Calculated properties

According to r2SCAN+U, triclinic NiFe<sub>2</sub>V<sub>3</sub>P<sub>6</sub>O<sub>24</sub> (space group P1) has a nearest neighbours (P–O) of 1.48 Å, a nearest neighbours (V–O) of 1.84 Å, a nearest neighbours (Ni–O) of 1.96 Å and a nearest neighbours (Fe–O) of 2.08 Å.
According to DFT-r2SCAN, hexagonal Al<sub>3</sub>Cu<sub>2</sub>Ba (space group P6/mmm) has a mean Bader charge (Ba) of 1.10 e, a mean Bader charge (Cu) of -1.11 e and a mean Bader charge (Al) of 0.38 e.
At the DFT-r2SCAN level, tetragonal Ga<sub>4</sub>Ti<sub>2</sub>Zr (space group I4/mmm) shows an interband ε2 (0.5 eV) of 41, an interband ε2 (0.75 eV) of 20, an interband ε2 (1 eV) of 20, an interband ε2 (1.25 eV) of 18, an interband ε2 (1.5 eV) of 22 and an interband ε2 (2 eV) of 18.
According to DFT-r2SCAN, tetragonal Au<sub>2</sub>Rh<sub>2</sub>V (space group I4/mmm) has a states at Fermi level with spin-orbit coupling of 0.69 per eV per atom.
According to r2SCAN+U, Ba2CaCuCr2F14 (space group C2/c) has a mean Bader charge (Ba) of 1.77 e, a mean Bader charge (Ca) of 1.70 e, a mean Bader charge (Cu) of 1.45 e, a mean Bader charge (Cr) of 2.04 e and a mean Bader charge (F) of -0.77 e.
At the DFT-r2SCAN level, trigonal NbGaF<sub>6</sub> (space group P312) shows an electron effective mass of 11.00 m_e.
At the DFT-r2SCAN level, NiAuSe4 (space group P2/m) shows an elastic constant (C46) of 9.5 GPa.
At the DFT-r2SCAN level, SrScSi4 (space group Pbam) shows an electrons per atom (filled shells, Sc 3d) of 2.1, a band centre from the Fermi level (filled shells, Sc 3d) of -1.96 eV, an electrons per atom (filled shells, Si 3p) of 3.1 and a band centre from the Fermi level (filled shells, Si 3p) of -3.91 eV.